Simulation summary

r2SCAN gives Ge on N's site in wurtzite GaN (P63mc) (net spin 2 μB at charge +3 and 3 μB at charge +2) (remark: one charge is never the lowest (negative U); the same atoms are lower as another defect; the spin is unsure; a lower electronic state was found; one vibration describes it poorly; one charge would lose its carrier to a band; from an extrapolated curve; such values missed their lab check) a Huang Rhys factor (charge +3, from the geometry of charge +2) of 17.
rev-vdW-DF2//r2SCAN+rVV10 predicts that tricarbonyl(trimethylenemethane)ruthenium adsorbed on TiN(111), with a full layer of F in the places of the next N (0.93 nm² cell) (remark: not checked against measurements) has a molecular adsorption energy (negative if bound) of -0.31 eV.
PBE0-D3(BJ)/SMD//B3LYP-D4 with 12 explicit outer waters predicts that the aqueous equilibrium [Zn(H2O)6]²⁺ + C7H5N2⁻ ⇌ [Zn(C7H6N2)(OH)(H2O)2]⁺ + 3 H2O (ligand, in any protonation state: benzimidazole) (remark: the same calculation in ωB97M-V/SMD missed its lab check; the method's mean absolute error on like measurements is 2.2 log units) has a log10 of the binding constant at 25 °C of 12.9.
PBE0-D3(BJ) gives the gas-phase reaction SiF3CH3 → CH3F + SiF2 a magnitude of the transition state's imaginary frequency of 596 cm-1, a Si-C distance in the transition state (breaking bond) of 2.542 Å, a Si-F distance in the transition state (breaking bond) of 1.765 Å and a C-F distance in the transition state (forming bond) of 1.825 Å.
r2SCAN+rVV10 predicts that a shorted capacitor of polar (Pca21) Hf0.5Zr0.5O2 (001) between Mo(110) electrodes (8 cation planes thick, ordered alloy, bcc Mo strained to fit the film, abrupt single-domain model, polarization counted from cubic fluorite, with 1/2 H added for each outermost cation at its top interface, polarized toward the top interface, at the interface that the polarization points toward) (remark: not checked against measurements) has an areal density of contacts from the film's Zr to the electrode's Mo of 13.9 per nm², a shortest length of contacts from the film's Zr to the electrode's Mo of 2.84 Å, a mean length of contacts from the film's Zr to the electrode's Mo of 3.23 Å, an areal density of contacts from the film's Hf to the electrode's Mo of 13.9 per nm², a shortest length of contacts from the film's Hf to the electrode's Mo of 2.86 Å and a mean length of contacts from the film's Hf to the electrode's Mo of 3.29 Å.
r2SCAN gives an In atom (bonded to 5 O; 3.98 Å from the defect) at interstitial H (charge +1; as a hydroxyl; nearest metals In at 2.6 Å, In at 2.8 Å, In at 2.9 Å, In at 3.2 Å and In at 3.3 Å) in amorphous-phase In2O3 (remark: such values missed their lab check, which had only other elements; a learned potential made the glass) a quadrupole coupling C_Q of ¹¹⁵In of 264 MHz and a field-gradient asymmetry η of 0.42.
LAK + Landauer transport gives copper on the Ni sublattice at the Σ3 (112)[1-10] symmetric tilt grain boundary in NiAl with the CsCl structure (solute coverage 2.49 atoms/nm²) (remark: the same calculation in r2SCAN missed its lab check on pure metals' clean boundaries; may not be converged) a specific resistance added to the clean boundary's of 0.011 fΩ m², a specific resistance of 0.317 fΩ m², a mean electron reflection probability of 24.9 % and a Landauer conductance per area of 0.7852 ×10¹⁵ S/m².
r2SCAN predicts that charge-compensated Gd/Ge co-doped polar orthorhombic Hf0.5Zr0.5O2 (Pca2_1) with Gd on 12.5% and Ge on 6.25% of cation sites and vacancies on 3.12% of O sites (zero pressure, one Hf13Zr13Gd4Ge2O62 SQS) (remark: not checked against measurements) has a mean optical permittivity of 4.69.
r2SCAN gives N_O in amorphous In-Ga-Zn-O (In:Ga:Zn = 2:1:1) (on a host O site, original nearest neighbours Zn (1.99 Å), Zn (2.02 Å), In (2.15 Å) and In (2.17 Å)) (remark: a learned potential made the glass; not checked against measurements, and a related check on crystals missed; one site in one model) a transition level above valence band (+1/-1) of 0.28 eV.
ωB97M-V without VV10//ωB97X-D3(BJ) gives gaseous Si(SiH3)3 (name: tris(silyl)silicon) (remark: not checked against measurements) a mean static electronic polarizability of 19.0 Å³.
transition-state theory on ωB97M-V//PBE0-D3(BJ) gives the gas-phase reaction WBr4 + SiH4 → WHBr3 + SiH3Br (remark: not checked against measurements; oxidative addition wasn't searched) a log10 of the rate per molecule in s⁻¹ under 100 Pa of the co-reactant (200 °C) of -5.6, a log10 of the rate per molecule in s⁻¹ under 100 Pa of the co-reactant (300 °C) of -4.0 and a log10 of the rate per molecule in s⁻¹ under 100 Pa of the co-reactant (400 °C) of -2.9.
r2SCAN predicts that an In atom (bonded to 6 O; 3.85 Å from the defect) at an O vacancy holding two H (charge 0; as two H on metals; the missing O was bonded to 1 In, 1 Ga and 1 Zn; nearest metals Zn at 2.6 Å, In at 2.6 Å, Ga at 2.7 Å, Zn at 2.9 Å and Zn at 3.2 Å) in a-InGaZnO4 at a low density of 5.53 g/cm³ (remark: such values missed their lab check, which had only other elements; a learned potential made the glass) has a quadrupole coupling C_Q of ¹¹⁵In of -218 MHz and a field-gradient asymmetry η of 0.54.